Calculations on a N interstitial defect (Nᵢ) in tetragonal perovskite lead titanium oxide with hybrid DFT (HSE06) (remark: a lower state may be missing; this method missed its lab check on levels) yield a luminescence band width at 300 K for capture of a hole by the defect with charge -1 of 0.64 eV.
Calculations on an inhibitor layer of aniline (bound by aniline → C6H6N* + H*) on bare noncrystalline Al₂O₃ (A = 1.11 nm² per cell) with r²SCAN+rVV10 (remark: this method missed its lab check on layers' densities and losses; one patch of a glass that a learned potential made) yield a ΔE per molecule added, θ = 0 → 0.9 nm⁻² of -1.95 eV, a ΔE per molecule added, θ = 0.9 → 1.8 nm⁻² of -1.30 eV, a ΔE per molecule added, θ = 1.8 → 2.7 nm⁻² of -1.33 eV and a ΔE per molecule added, θ = 2.7 → 3.6 nm⁻² of -0.84 eV.
With DFT-LDA, we obtain for Ruddlesden-Popper Sr3Zr2O7 ((001) film at -2% biaxial strain, space group Cmc21, the ideal Ruddlesden-Popper cell's axes a ≤ b, single domain at 0 K and fixed strain) (remark: not checked against measurements) an average static dielectric constant of 26.0, a static εr perpendicular to the film surface of 19.1, a static relative permittivity along the a axis of 29.4, a static relative permittivity along the b axis of 29.4 and a static dielectric constant along c of 19.1.
Calculations on the gas-phase dissociation RhMeF → RhF + CH3 with PBE0-D3(BJ)//ωB97X-D3(BJ) (remark: not checked against measurements) yield a bond dissociation energy D_0 of 2.21 eV.
With PBEsol + non-self-consistent spin-orbit coupling on rescaled r²SCAN geometries, we obtain for a freestanding 2.31 nm thick membrane with (100) surface orientation, made of Ir (iridium) (space group #225) (number of atomic layers: 12, T: 300 K, transport axis: [011]) (remark: not checked against measurements) a Sharvin conductance per unit width of 44.3 G₀/nm, a specific ballistic conductance Gb/A of 1.49 ×10¹⁵ S/m², a ballistic conductance per unit area normalised by its bulk value of 0.769 and a conductivity relative to bulk at the same constant relaxation time of 0.621.
Calculations on BaSnO₃ with the perovskite structure (R3̄m film in (111) orientation, strained +2% along both in-plane directions) with r²SCAN+rVV10 (remark: not checked against measurements; functionals give different space groups) yield an elastic strain energy relative to the stress-free state of 56.6 meV per formula unit and an average in-plane stress σ_avg (> 0 for tension) of 6.3 GPa.
With PBE0-D3(BJ)//ωB97X-D3(BJ), we obtain for gaseous TaO2(OH) (name: hydroxodioxotantalum) (remark: not checked against measurements) an ionisation energy (vertical) of 10.17 eV, an AIE of 9.80 eV, a vertical first electron affinity of 2.25 eV, an adiabatic electron affinity of 2.33 eV and a negative-ion vertical detachment energy of 2.57 eV.
Calculations on InP (space group F-43m) (in tension along [100], other stresses relaxed) with DFT (r2SCAN) yield a transverse strain ε_[010] under an applied tensile strain of 30% of -6.5 %, a transverse strain ε_[010] under an applied tensile strain of 32.5% of -7.0 %, a transverse strain ε_[010] under an applied tensile strain of 35% of -7.6 %, a transverse strain ε_[010] under an applied tensile strain of 37.5% of -8.4 % and a transverse strain ε_[010] under an applied tensile strain of 40% of -9.8 %.
With PBE0-D3(BJ)//ωB97X-D3(BJ), we obtain for the gas-phase dissociative electron attachment e⁻ + iPrOH → iPr⁻ + OH (parent molecule: isopropanol) (remark: not checked against measurements) a thermochemical threshold at 0 K of 4.25 eV.
With PBE0-D3(BJ)//ωB97X-D3(BJ), we obtain for gaseous SbH2(SiMe3) (name: dihydrido(trimethylsilyl)antimony) (remark: not checked against measurements) an ionisation energy (vertical) of 8.41 eV and an AIE of 7.79 eV.
Calculations on the reaction Ru(tmm)(CO)3 → Ru(tmm)(CO)2* + CO (Ru(tmm)(CO)3 = tricarbonyl(trimethylenemethane)ruthenium) at a full inhibitor layer of benzotriazole (bound by benzotriazole + NH2* → C6H4N3* + NH3; 3.4 per nm²), less one molecule per cell, on amorphous Si₃N₄ with 4.3 NH₂ and 4.3 NH per 100 Å² of surface (A = 1.16 nm² per cell) with ωB97M-V//r²SCAN+rVV10 (remark: not checked against measurements; its edge-sharing tetrahedra may be unusually reactive; one patch of a glass that a learned potential made; the slab has a lower form) yield a ΔE_rxn (separated reactants → adsorbed products) of 0.12 eV and an energy of the separated products relative to the separated reactants of 0.28 eV.
Calculations on a Si self-interstitial (Siᵢ) in 4H-carborundum (space group #186) (4H polytype, charge +3, spin 1/2, about C3v symmetry, nucleus: C with 5 Si at 1.83 to 2.06 Å, 1.83 Å from the atom with the most spin, mean of 3 alike) with DD-PBE0 on HSE06 geometries (remark: this charge is never the stable one) yield an isotropic ¹³C hyperfine coupling constant of 15.5 MHz, a b(¹³C) (where A∥ = a + 2b) of 4.02 MHz and a spin-up minus spin-down electron count in the atom's Voronoi cell of 0.042 electrons.
Calculations on an O atom (bonded to 2 Ga and 2 Zn at 1.84 to 2.10 Å) in amorphous multicomponent oxide with In, Ga and Zn cations in a mole ratio of 1:1:4 (quenched sample no. 3, free of defects) with r²SCAN with semicore states (remark: such values missed their lab check; a learned potential made the glass) yield a nuclear quadrupole coupling constant C_Q of ¹⁷O of 2.24 MHz.
Calculations on the reaction AsH3(g) → AsH2* + H* (dissociative adsorption) at two neighbouring top atoms (bare Si and bare Si) on otherwise H-covered Si(111) (1.15 nm² cell) with r²SCAN+rVV10 yield an interatomic distance of the newly created As-Si bond in the reaction product of 2.39 Å and an interatomic distance of the newly created H-Si bond in the reaction product of 1.50 Å.
Calculations on an O atom (neighbours Ga at 1.83 Å (which has 3 O), Zn at 1.95 Å (4 O), Zn at 2.01 Å (4 O); 3.25 Å from the defect) at an O vacancy (charge +1; the missing O was bonded to 1 Ga and 3 Zn; nearest metals Ga at 1.7 Å, Zn at 1.8 Å, Zn at 2.6 Å, Zn at 2.6 Å and Zn at 3.5 Å) in amorphous Ga-Zn oxide (Ga:Zn = 1:2) with HSE06 on r²SCAN geometries (remark: not checked against measurements; a learned potential made the glass; this form is never the stable one in HSE06) yield a ¹⁷O isotropic hfcc of -43.6 MHz, a principal value of A(¹⁷O) with the smallest magnitude of -30.9 MHz, an intermediate-magnitude principal component of the oxygen-17 hyperfine interaction of -31.6 MHz and a ¹⁷O hyperfine principal value (largest in magnitude) of -68.2 MHz.
With LAK on r²SCAN geometries, we obtain for an H atom (neighbours Ga at 1.60 Å (which has 4 O), Ga at 1.81 Å (3 O); nearest O at 2.38 and 2.58 Å; H at 2.22 Å) at an O vacancy holding two H (charge 0; as two H on metals; the missing O was bonded to 3 Ga; nearest metals Ga at 1.6 Å, Ga at 1.8 Å, Ga at 2.7 Å, Ga at 2.8 Å and Ga at 3.4 Å) in amorphous Ga2O3 (remark: such values missed their lab check, which had only other elements; a learned potential made the glass) a nuclear quadrupole coupling constant C_Q of ²H of 0.092 MHz and a ηQ of 0.13.
With HSE06 ΔSCF on r²SCAN geometries, we obtain for a complex of a H interstitial defect and Al incorporated on the Ga sublattice (Hᵢ–Al_Ga) in GaN (gallium mononitride) (charge +1, atom: Ga with 4 N at 1.88 to 2.43 Å and 1 H at 1.92 Å, 1.9 Å from the defect) (remark: such values missed their lab check, which had only other elements) a Ga 2p core-level binding energy shift from the defect-free crystal of 1.22 eV.
Calculations on CHNH adsorbed on Si-terminated C49-TiSi2(021) (axes a < c < b) with rev-vdW-DF2 yield a d_min(C–Si), adsorbate C to surface Si of 1.87 Å, a d_min(N–Ti), adsorbate N to surface Ti of 2.14 Å, a d(C–H) in the adsorbate of 1.10 Å, a d(C–N) in the adsorbate of 1.30 Å and a d(N–H) in the adsorbate of 1.03 Å.
With hybrid DFT (HSE06), we obtain for a complex of an O self-interstitial and Al incorporated on the Zn sublattice (Oᵢ–Al_Zn) in InGaZnO₄ (indium gallium zinc oxide) (space group #10) (ordered-cation model, ground-state structure for each q) (remark: not checked against measurements) an Ω_rel for q = +1 with EF at the valence-band maximum of 9.7 Å^3, a relaxation volume for q = +1, EF at the CBM of 13.4 Å^3, a gradient of formation energy against tensile biaxial strain, (001) plane, charge +1, p-type limit (EF at VBM) of 32 meV/% and a first derivative of the defect formation energy with respect to tensile strain, [100] uniaxial stress, q = +1, Fermi level pinned at the top of the valence band of 29 meV/%.
With optB88-vdW//rev-vdW-DF2, we obtain for the reaction Ru(Me-amd)2(CO)2* → Ru(Me-amd)2(CO)* + CO* on Al-terminated RuAl(100) (Me-amd: N,N'-dimethylacetamidinate) (remark: the same calculation in rev-vdW-DF2 missed its lab check; DFT didn't follow the whole path) an energy barrier for the surface reaction from the adsorbed initial state of 0.99 eV and an apparent activation energy relative to the gas-phase reactant of -1.44 eV.
With RPBE, we obtain for SiO₂ (silicon(IV) oxide) (space group #152) (low-quartz structure, shear plane (112̄0), shear direction [0001], all other stresses zero) (remark: the indices depend on the axes' setting, which may be turned 180° about c from the usual one) a τ_true at shear strain γ = 28% of 16.0 GPa and a τ_true at shear strain γ = 31.5% of 18.1 GPa.
Calculations on [Bi(NH₃)₂(H₂O)₆]3+ + NH₃ = [Bi(NH₃)₃(H₂O)₃]3+ + 3 H₂O (aqueous) with PBE0-D3(BJ)/SMD//B3LYP-D4 with no outer waters (remark: the same calculation in ωB97M-V/SMD missed its lab check; the method's mean absolute error on like measurements is 8.8 log units) yield a log K for binding at 25 °C of 6.5.
Calculations on substitutional F at the O site in a-InGaZnO with In:Ga:Zn = 2:3:1 (O site, original bond lengths 1.87 Å (Ga), 2.12 Å (In), 2.14 Å (In)) with DD-PBE0 (remark: a learned potential made the glass; not checked against measurements; one site in one model) yield a V_O filling energy per ½F₂ (charge 0 vacant, +1 occupied, εF at the CBM, negative if energy is released) of -3.88 eV and a V_O filling energy per ½F₂ (charge +2 vacant, +1 occupied, εF at the CBM, negative if energy is released) of -4.88 eV.
Calculations on a C vacancy near the SiO₂/4H-SiC interface, with SiO₂ on both polar faces (3.1 Å into 4H-SiC from interface 2 (C face, (0001̄), 4H-SiC/SiO₂), site bonded to 4 Si) with DFT (r2SCAN) (remark: one site in one model; shallow levels aren't counted; the carrier is trapped on other atoms nearby) yield a q(EF = E_VBM), 4H-SiC of 2 e and a stable defect charge in the n-type limit (EF = E_CBM) of 4H-SiC of -2 e.